orthorhombic HfZr4O10 (Immm) by r2SCAN => lattice constant a 3.594 Å, lattice constant b 5.083 Å, lattice constant c 17.97 Å, density 7.114 g/cm³, mean distance to the nearest neighbour 2.197 Å, shortest distance from Zr to its first shell of neighbours 2.202 Å
tetragonal NbVO4 (I-4m2), +1% (001) biaxial strain by PBEsol => lattice constant a 3.895 Å, lattice constant c 9.449 Å, density 4.814 g/cm³, mean distance to the nearest neighbour 1.980 Å, shortest distance from V to its first shell of neighbours 1.981 Å, longest distance from V to its first shell of neighbours 2.011 Å
breithauptite (NiSb) (P63/mmc), +2% uniaxial strain parallel to [0001] by r2SCAN => lattice constant a 3.905 Å, lattice constant c 5.233 Å, density 8.671 g/cm³, mean distance to the nearest neighbour 2.607 Å, shortest distance from Sb to its first shell of neighbours 2.607 Å, longest distance from Sb to its first shell of neighbours 2.607 Å [experimental value: unstrained NiSb (NiAs type (B8), P63/mmc): a = 3.942, c = 5.155 Å (50 at.% Sb); unstrained NiSb (hexagonal, P63/mmc): density 8.23 g/cm³]
thenardite (Na2SO4) (Fddd), +1.5% (001) biaxial strain by r2SCAN => lattice constant a 5.924 Å, lattice constant b 9.835 Å, lattice constant c 12.16 Å, density 2.664 g/cm³, mean distance to the nearest neighbour 1.717 Å, shortest distance from Na to its first shell of neighbours 2.306 Å [experimental value: Na2SO4 (oF56, Fddd): a = 5.86 Å (on the paper's own axes); unstrained Na2SO4 (thenardite, Fddd): density 2.68 g/cm³]